First-principles data

With transition-state theory on rev-vdW-DF2//r2SCAN+rVV10, we obtain for the reaction HfCp(NMe2)3 → Hf(C5H5)(NMe2)2* + NMe2* (HfCp(NMe2)3 = (cyclopentadienyl)tris(dimethylamido)hafnium) at a full inhibitor layer of acetylacetone (enol) (bound by Hacac → C5H7O2* + ½ H2; 2.7 per nm²) on clean Cu(111) surface (A = 1.48 nm², P = 10 Pa) (remark: not checked against measurements; a structure isn't fully relaxed; from a constrained structure, not a true saddle; the final products' energy is unknown; the inhibitors move aside, over an unknown barrier; with estimated vibrations) a log10 of the net rate per site in s⁻¹, ignoring competing reactions (150 °C) of -26.8, a log10 of the net rate per site in s⁻¹, ignoring competing reactions (250 °C) of -22.8 and a log10 of the net rate per site in s⁻¹, ignoring competing reactions (350 °C) of -20.0.
Calculations on the reaction [C6H15O3Si]* + Hf(OtBu)4 → OtBu* + [C6H15O3Si]Hf(OtBu)3* (Hf(OtBu)4 = tetrakis(tert-butoxo)hafnium) at a full inhibitor layer of trimethoxy(propyl)silane (bound by Si(nPr)(OMe)3 → SiC6H15O3* + ½ H2; 1.9 per nm²) on clean Ru(0001) surface (A = 1.57 nm², P = 10 Pa) with transition-state theory on rev-vdW-DF2//r2SCAN+rVV10 (remark: not checked against measurements; a structure isn't fully relaxed; from a constrained structure, not a true saddle; the final products' energy is unknown; with estimated vibrations) yield a log10 of the net rate per site in s⁻¹, ignoring competing reactions (150 °C) of -32.5, a log10 of the net rate per site in s⁻¹, ignoring competing reactions (250 °C) of -27.3 and a log10 of the net rate per site in s⁻¹, ignoring competing reactions (350 °C) of -23.7.
Calculations on the reaction C2H5S2* + H* → ethanedithiol at a full inhibitor layer of 1,2-ethanedithiol (bound by ethanedithiol + NH2* → C2H5S2* + NH3; 3.4 per nm²) on a-Si₃N₄ with an areal density of 4.3 per nm² for NH₂ and 4.3 per nm² for NH (1.16 nm² supercell) with transition-state theory on r2SCAN+rVV10 (remark: this method missed its lab check on layers' densities and losses; a lower path may exist; its edge-sharing tetrahedra may be unusually reactive; one patch of a glass that a learned potential made; the adsorbed product is no minimum; the products lie above the transition state; the reference surface relaxed to a lower form; the slab has a lower form; with estimated vibrations) yield a log10 of the net rate per site in s⁻¹, ignoring competing reactions (150 °C) of -23.3, a log10 of the net rate per site in s⁻¹, ignoring competing reactions (250 °C) of -15.5, a log10 of the net rate per site in s⁻¹, ignoring competing reactions (350 °C) of -10.3 and a log10 of the net rate per site in s⁻¹, ignoring competing reactions (450 °C) of -6.5.
Calculations on the reaction SiMe2(NMe2)2 → SiMe2(NMe2)* + NMe2* (SiMe2(NMe2)2 = bis(dimethylamino)dimethylsilane) on OH-terminated a-MoO₃ (4.1 OH/nm²) as a model for molybdenum native oxide (A = 1.46 nm², P = 10 Pa) with transition-state theory on optB88-vdW//r2SCAN+rVV10 (remark: r2SCAN+rVV10 missed its lab check on sticking probabilities; a structure isn't fully relaxed; an electron probably moves on adsorption; one patch of a glass that a learned potential made; the adsorbed molecule is an ion; the product can fall back, so it assumes a further step that takes 1 s; with estimated vibrations) yield a log10 of the net rate per site in s⁻¹, ignoring competing reactions (150 °C) of -2.8, a log10 of the net rate per site in s⁻¹, ignoring competing reactions (250 °C) of -1.8, a log10 of the net rate per site in s⁻¹, ignoring competing reactions (350 °C) of -2.3 and a log10 of the net rate per site in s⁻¹, ignoring competing reactions (450 °C) of -3.9.
With transition-state theory on optB88-vdW//r2SCAN+rVV10, we obtain for the reaction O-H* + MoO2Cl2 → O-MoO2Cl* + HCl at a full inhibitor layer of butyltrihydroxysilane (bound by Si(nBu)(OH)3 + H* → SiC4H11O2* + H2O; 2.8 per nm²), less one molecule per cell, on amorphous SiO2 with 4.1 OH per nm² (1.45 nm² cell, gas at 10 Pa) (remark: not checked against measurements; one patch of a glass that a learned potential made; the slab has a lower form; with estimated vibrations) a log10 of the net rate per site in s⁻¹, ignoring competing reactions (250 °C) of 4.1, a log10 of the net rate per site in s⁻¹, ignoring competing reactions (400 °C) of 3.4 and a log10 of the net rate per site in s⁻¹, ignoring competing reactions (550 °C) of 2.6.
With transition-state theory on ωB97M-V//r2SCAN+rVV10, we obtain for the reaction [CHO2]* + MoO2Cl2 → Cl* + [CHO2]MoO2Cl* at a full inhibitor layer of HCOOH (bound by HCOOH + OH* → CHO2* + H2O; 4.5 per nm²) on a-Al₂O₃ (7.2 OH/nm²) (A = 1.11 nm², P = 10 Pa) (remark: not checked against measurements; an unconfirmed saddle; one patch of a glass that a learned potential made; other bonds change too; the product can fall back, so it assumes a further step that takes 1 s; the slab has a lower form; with estimated vibrations) a log10 of the net rate per site in s⁻¹, ignoring competing reactions (250 °C) of -7.7, a log10 of the net rate per site in s⁻¹, ignoring competing reactions (400 °C) of -9.1 and a log10 of the net rate per site in s⁻¹, ignoring competing reactions (550 °C) of -10.0.
With transition-state theory on optB88-vdW//r2SCAN+rVV10, we obtain for the reaction C3H9OSi* + H* → C3H10OSi at a full inhibitor layer of (dimethylamino)trimethylsilane (bound by SiMe3(NMe2) + H* → SiC3H9* + C2H7N; 2.8 per nm²) on Cu₂O(100) with 5.6 bridging OH per 100 Å² (model for the native oxide on copper) (1.43 nm² supercell) (remark: r2SCAN+rVV10 missed its lab check on layers' densities and losses; a lower path may exist; an unconfirmed saddle; with estimated vibrations) a log10 of the net rate per site in s⁻¹, ignoring competing reactions (150 °C) of -16.3, a log10 of the net rate per site in s⁻¹, ignoring competing reactions (250 °C) of -9.5, a log10 of the net rate per site in s⁻¹, ignoring competing reactions (350 °C) of -4.9 and a log10 of the net rate per site in s⁻¹, ignoring competing reactions (450 °C) of -1.7.
With transition-state theory on rev-vdW-DF2//r2SCAN+rVV10, we obtain for the reaction Mo(C6H6)2 → C12H11Mo* + H* (by C-H scission) at a full inhibitor layer of acetylacetone (enol) (bound by Hacac → C5H7O2* + ½ H2; 3.3 per nm²) on clean Mo(110) surface (A = 1.54 nm², P = 10 Pa) (remark: not checked against measurements; a spectator ligand has slipped on or left its metal; a structure isn't fully relaxed; assumes that the H is carried off; with estimated vibrations) a log10 of the net rate per site in s⁻¹, ignoring competing reactions (150 °C) of -32.0, a log10 of the net rate per site in s⁻¹, ignoring competing reactions (250 °C) of -26.1 and a log10 of the net rate per site in s⁻¹, ignoring competing reactions (350 °C) of -22.0.